First-principles data

Formula & Theory & Remark & Result \\
\hline
cubic ZrO$_2$(110)/rhombohedral RbIO$_3$(11$\bar{2}$0) & r2SCAN+rVV10 & - & work of separation 1.11 J/m²; shortest distance across 2.18 Å; interface dipole 0.03 eV \\
tetragonal Hf$_3$Ge$_2$(110)/tetragonal Pt$_2$Si(101) & r2SCAN+rVV10 & - & work of separation 3.48 J/m²; shortest distance across 2.43 Å; contact potential -0.63 eV \\
Ti$_2$Cu$_3$/Ge(110) Schottky contact & r2SCAN with HSE06 band edges & this method failed its lab check & electron barrier 0.55 eV; hole barrier 0.10 eV \\
Cmcm Gd3NbO7(100) on Fm-3m Cs2TeCl6(110) & r2SCAN+rVV10 with HSE06 band edges & 4f levels left out & valence offset (film less substrate) -0.44 eV; conduction offset (film less substrate) 0.63 eV \\